Calculated properties

At the HISS level, monoclinic Fe2Ir (100) (C2/m, monoclinic) (16.7 Å thick) shows a calculated band gap Eg of 0.00 eV. According to HISS+SOC, orthorhombic SrAgAl2Si (100) (Imm2, orthorhombic) (8.4 Å thick) has a calculated band gap Eg of 0.00 eV. At the HSEsol level, a (110) film of Pb3S2I2 (about 12 Å thick (on the ordered crystal's own axes)) shows a calculated band gap Eg of 2.26 eV. At the HSE06+D3(BJ) level, a sheet of HfSeHBr (R3m) (1 layer) shows a calculated band gap Eg of 2.97 eV. At the r2SCAN+rVV10 level, orthorhombic ordered Mg0.5Zn0.5Se (Pna21, orthorhombic) shows a calculated band gap Eg of 2.65 eV. According to HSEsol, LaPdZn (Pnma) has a calculated band gap Eg of 0.00 eV. According to HSE06+D3(BJ), a sheet of Hf2Ti2SnS10 (C2/m) (1 layer) has a calculated band gap Eg of 1.47 eV. At the PBEsol+D3 level, monoclinic Cu4Al2InBS8 (C2, monoclinic) shows a calculated band gap Eg of 1.43 eV. At the r2SCAN+D3(BJ) level, Hf4TaNbSe6Te6 (P1) shows a calculated band gap Eg of 0.00 eV. At the r2SCAN level, hexagonal CaAuSb (10-10) (P63mc, hexagonal) (16.1 Å thick) shows a calculated band gap Eg of 0.21 eV. At the WC level, tetragonal Sc4Zr5 (101) (I4/mmm, tetragonal) (8.1 Å thick) shows a calculated band gap Eg of 0.00 eV. At the r2SCAN+D3(BJ)-ATM level, rhombohedral YScCS (11-20) (R3m, rhombohedral) (7.1 Å thick) shows a calculated band gap Eg of 0.96 eV.